formula & space group & system & method & remark & result \\
\hline
dried amorphous SiO2, with strained, exposed Si and 1.4 free OH per nm² & - & Br atom (bonded to Hf; one of 4 alike) of intact adsorbed HfBr4, coverage 0.69 per nm² & PBEsol ΔSCF on r²SCAN+rVV10 geometries & not checked against measurements; one small patch, and a learned potential made the glass; the surface is metastable, as it has a lower form; at best metastable, as a reacted form is lower & Br 3d5/2 binding energy minus that of Br bonded to Hf in gaseous HfBr$_4$ -1.07 eV \\
amorphous In-Ga-Zn oxide (In:Ga:Zn = 2:1:2) & - & O atom (bonded to 2 Ga and 1 Zn; 2.86 Å from the defect) at an O vacancy holding one H (charge -1; as H on metal; the missing O was bonded to 1 In, 1 Ga and 2 Zn; nearest metals Ga at 1.5 Å, In at 1.9 Å, Zn at 2.2 Å, In at 3.0 Å and In at 3.6 Å) & HSE06 on r²SCAN geometries & such values missed their lab check; a learned potential made the glass; metals trap two of the electrons, and in HSE06 such forms are almost never as stable as charge +1 & ¹⁷O C_Q 5.53 MHz \\
electron-impact ion-pair formation from gas-phase SiCl$_2$(NH$_3$) producing SiCl$_2$⁻ and NH$_3$⁺ & - & - & B2GP-PLYP-D3(BJ)//ωB97X-D3(BJ) & not checked against measurements & minimum energy thermochemically required for the reaction at 0 K 9.74 eV \\
CN at an selenium site in freestanding monolayer 2H-MoSe$_2$ & - & - & HSE06 & such sites, shapes and spins missed their lab check & net magnetic moment from spin at q = +1 0.0 μ_B; net magnetic moment from spin at q = 0 1 μ_B; net magnetic moment from spin at q = -1 2 μ_B \\
charge-compensated Fe-doped tetragonal HfO$_2$ (P42/nmc) with Fe on 12.5% of cation sites and vacancies on 3.12% of O sites & - & stress-free, one quasi-random Hf28Fe4O62 cell & HSE06 & the same calculation in r2SCAN+rVV10 missed its lab check; the tetragonal cell is distorted, and is tetragonal only on average & ε$_r$^S (static, mean) 25.6; minimum principal static dielectric constant (clamped, constant strain) 21.9; intermediate principal component of the static permittivity tensor (clamped) 26.4; largest principal static relative permittivity ε^S 28.7 \\
bare m-HfO$_2$(-111) surface & - & Al atom (bonded to 3 C, and to O of the surface) of intact adsorbed AlEt3, coverage 0.76 per nm² & r²SCAN ΔSCF on r²SCAN+rVV10 geometries & its lab check passed, but had no case like this; its calibration, in a metal, may not carry over & Al 2p3/2 binding energy (referenced to the vacuum level of the adsorbate-free surface, calibrated to one measured line) 77.38 eV \\
hexagonal NbSi$_2$ & No. 180 & Nb_Si–V_Si defect complex & r²SCAN + transition-state theory with r²SCAN vibrations & this method missed its lab check on diffusion in compounds; a lower path may exist & base-10 logarithm of the point-defect diffusivity (cm²/s) at 300 °C for migration within the basal plane -22.5 \\
WFCl$_4$ → WCl$_4$ + F (gas phase) & - & - & B2GP-PLYP-D3(BJ)//ωB97X-D3(BJ) & not checked against measurements & BDE at 0 K 4.34 eV \\
a-InGaO (In:Ga = 3:1) & - & 54 In atoms, defect-free, quenched sample 3 & LAK on r²SCAN geometries & such values missed their lab check, which had only other elements; a learned potential made the glass & average absolute nuclear quadrupole coupling constant C_Q of ¹¹⁵In across all sites 213 MHz; mean abs(C_Q) of ¹¹⁵In (20 sites, In–O CN = 5) 222 MHz; mean abs(C_Q) of ¹¹⁵In (33 sites, In–O CN = 6) 210 MHz \\
Si(100)-(2×1):H with one H per dimer atom & - & reaction Si-H* + Hf(NMe2)4 → Si-NMe2* + HfH(NMe2)3 (Hf(NMe2)4 = tetrakis(dimethylamido)hafnium) at a full inhibitor layer of butylphosphonic acid (bound by BuPO3H2 + H* → PC4H10O3* + H2; 5.1 per nm²), less one molecule per cell,, 1.18 nm² cell & r²SCAN+rVV10 & not checked against measurements; a structure isn't fully relaxed; a surface atom is drawn up, over an unknown barrier; from a constrained structure, not a true saddle; other bonds change too & transition-state level, with the zero of energy at the separated reactants 3.82 eV; E$_{TS}$ − E$_{IS}$, with the adsorbed state as initial state (IS) 4.50 eV \\
clean W(110) surface & - & Ru atom (bonded to 6 C, and to 3 W of the surface) of intact adsorbed RuCp2, coverage 0.88 per nm² & PBEsol ΔSCF on r²SCAN+rVV10 geometries & not checked against measurements; partly dissociated, with a bond stretched by over 18%; less sure for a transition metal in a compound & core-level Ru 3d5/2 binding-energy shift (relative to Ru bonded to 10 C in gaseous RuCp2, after adding the adsorbate-free surface's work function) -0.85 eV \\
tetragonal CuAl$_2$ & No. 140 & interstitial iodine diffusion, on the way I takes a site of Al and pushes that atom out, at the highest saddle for diffusion in three dimensions, I next to 4 Cu and 5 Al, host Al displaced off the lattice sites & r2SCAN & rough, from a coarse k-mesh & defect relaxation volume 54.6 Å^3 \\
ZrO$_2$ in the tetragonal P42/nmc phase & - & clamped to the polar phase's (001) plane at +1% biaxial strain, in its own lowest orientation & LDA & the same calculation in r2SCAN+rVV10 missed its lab check & energy referenced to the polar Pca21 film 32.8 meV per formula unit \\
cubic zinc-blende (F-43m) Al$_{0.83}$Sc$_{0.17}$N with 6.25% O on the anion sublattice and compensating cation vacancies on 2.08% of cation sites & - & stress-free, one quasi-random Al39Sc8N45O3 cell & r2SCAN & not checked against measurements & cell length a 4.452 Å \\
gaseous ZrCl3(NHtBu)⁻ & - & doublet, anion of: (tert-butylamido)trichlorozirconium & ωB97X-D3(BJ) & - & zero-point vibrational energy 3.829 eV \\
single N-for-O substitution in a low-density model of amorphous InGaZnO$_4$ at 4.75 g/cm³ & - & charge -1, as a nitride ion, with N bonded to Zn at 1.97 Å, Zn at 2.03 Å, In at 2.13 Å, In at 2.16 Å & r2SCAN & a learned potential made the glass & highest harmonic vibrational frequency of the defect atoms (host fixed) 637 cm⁻¹; Bader charge of that N -1.48 e \\